With r²SCAN, we obtain for Os_Ru at the (10-12) CTB in Ru (space group P6_3/mmc, No. 194) an Os Bader charge, tighter site in the fault plane of -0.11 e, a distance from Os to its nearest atom, on the tighter site in the fault plane of 2.535 Å, a Bader charge of Os far from the fault of -0.12 e, an Os nearest-neighbour distance far from the fault plane of 2.638 Å and a relaxation volume far from the fault of 0.5 Å³. With r²SCAN, we obtain for Os_Ag at the (111) CTB in Ag (space group Fm-3m, No. 225) a Bader charge of Os at the site nearest the fault plane of -0.23 e, a nearest-neighbour distance of Os at the site closest to the fault plane of 2.863 Å, a Bader charge of Os far from the fault of -0.21 e, an Os nearest-neighbour distance far from the fault plane of 2.861 Å and a relaxation volume far from the fault of -4.4 Å³. With r²SCAN, we obtain for Os substituting for Cu at an intrinsic stacking fault (ISF) on (111) in Cu (space group Fm-3m, No. 225) a Bader charge of Os at the site nearest the fault plane of -0.41 e, a nearest-neighbour distance of Os at the site closest to the fault plane of 2.554 Å, a Bader charge of Os far from the fault of -0.42 e, an Os nearest-neighbour distance far from the fault plane of 2.555 Å and a relaxation volume far from the fault of 3.6 Å³. Calculations on Os substituting for Al at an intrinsic stacking fault (ISF) on (111) in Al (space group Fm-3m, No. 225) with r2SCAN (VASP) yield a Bader charge of Os at the site nearest the fault plane of -4.6 e, a minimum Os–Al separation for the site nearest the fault plane of 2.722 Å, an off-site shift Δr(Os) at the site closest to the fault of 0.02 Å, a Bader charge of Os far from the fault of -4.8 e, a shortest Os–Al bond length far from the fault of 2.741 Å and an off-site shift Δr(Os) at a site remote from the fault of 0.00 Å. Calculations on Os replacing Mo at the peak of the γ-surface path for a 1/2[11-1] displacement on (112) in Mo (space group Im-3m, No. 229) with r²SCAN yield a Bader charge of Os at the site nearest the fault plane of -1.16 e, a nearest-neighbour distance of Os at the site closest to the fault plane of 2.618 Å, a Bader charge of Os far from the fault of -1.23 e, an Os nearest-neighbour distance far from the fault plane of 2.738 Å and a relaxation volume far from the fault of -1.5 Å³.